Formula & System & Theory & Remark & Highest normal stress reached in ideal tensile deformation [GPa] \\
\hline
substitutional Mg at the Σ5(210)[001] symmetric tilt grain boundary in fcc Cu & uniaxial tensile strain along the GB normal at 0 K with fixed transverse dimensions, one magnesium atom per 0.14 nm² of GB, bicrystal of 30 sites, 3.6 Å wide at its narrowest, 12 Å between GBs & PBEsol & not checked against measurements; usually a few % past an instability & 13.4 \\
(30$\bar{3}$1)[1$\bar{2}$10] symmetric tilt grain boundary in hcp Ru & bicrystal model of 60 sites under tension normal to the boundary plane, in-plane strain held at zero, 0 K, min. width 2.7 Å, boundary-to-boundary distance 12 Å, 450 eV basis cutoff & PBEsol & not checked against measurements; a lower structure of the boundary may exist; the cell's two boundaries interact; usually a few % past an instability & 32.9 \\